Computed values

| Crystal | Symmetry | Case | Theory | Result |
|---|---|---|---|---|
| CuZnSe₂ | R3m | wavelength: 633, thickness: 10 | PBEsol | lowest plasma energy ħω_p over all polarisations 1.79 eV; intermediate-to-maximum principal plasma frequency ratio 1; energy width ΔE of the transparent range above the lowest plasmon resonance 0.00 eV; optical reflectance for 633 nm light 19 %; −Re(ε)/Im(ε) at a wavelength of 633 nm 0.00; CIELAB L* 37 |
| TlSbO₂ | I4̄ | - | r2SCAN | average volume per atom 19.9 Å³ per atom |
| LiCdInP2 | P-4m2 | - | DD-r²SCANH with spin-orbit coupling | DD-r2SCANH minimum direct gap minus fundamental gap 0.00 eV |
| Mo5As4Se | P-6m2 | - | r2SCAN | net magnetic moment μ 0.00 Bohr magnetons per atom |
| cubic perovskite BaBiO₃ | - | - | r2SCAN | modulus of elasticity in shear 65 GPa; modulus of elasticity 165 GPa |
| (010) Cu₆Zn₆Al surface | Fmm2 | - | r2SCAN | electron work function 4.70 eV |
| Zn3Ni13O16 | Im-3m | - | r²SCAN+U | density 6.81 g cm⁻³; E_compound − E_competing phases 22 meV per atom |
| GaSbTe | R3̄m | - | HSE06 | theoretical electronic band gap 0.24 eV |
| BaTiTeO₆ | Pmc2₁ | - | HSE06 | theoretical smallest valence-to-conduction band separation at the same k-point 3.53 eV; theoretical band gap including spin-orbit coupling 3.15 eV |
| Ag4Cd4Ga3AlTe6Se6 | P1 | - | r2SCAN | average volume per atom 29.0 Å³ per atom |
| Y₁₄N₉S₅ | R3̄m | - | r²SCAN, for the best-conducting or the mean polarisation | lowest plasmon energy (best-conducting or mean polarization) 1.90 eV |
| (103) ZnGeAs₂ surface | P4̄2c | - | r²SCAN+rVV10 | surface energy γ 0.90 J m⁻² |
| YMg₃Pd₄GeSb₃ | P4̄3m | - | r²SCAN+rVV10 | net magnetic moment μ 0.00 Bohr magnetons per atom |
| ordered GeTe₀.₇₅S₀.₂₅ | R3m | - | HSE06 | theoretical electronic band gap 0.35 eV |
| Li3CoTa2O8 | C2/m | - | r²SCAN+rVV10 | density 6.51 g cm⁻³; E_compound − E_competing phases 142 meV per atom; E_coh 6.02 eV per atom |
| La₃Au₃Bi₄ | I4̄3d | temperature: 300, bands: hse06, carriers: holes, doping: 19 | AMSET without the carriers' screening of phonons (r²SCAN's bands fitted to HSE06's, with spin-orbit coupling) | hole mobility at 300 K (AMSET) 121 cm²/(V s); AMSET-calculated p-type mobility at 300 K along the axis with the second-highest mobility 121 cm²/(V s); fraction of hole scattering due to polar phonons in the pure crystal at 300 K 94 %; Fröhlich scattering rate for holes in the pristine material at 300 K 13.5 per ps; hole drift mobility μ computed using AMSET at a carrier density of 10¹⁹ cm⁻³ and 300 K 87 cm²/(V s); AMSET electrical conductivity at 300 K for a hole concentration of 10¹⁹ cm⁻³ 140 S/cm |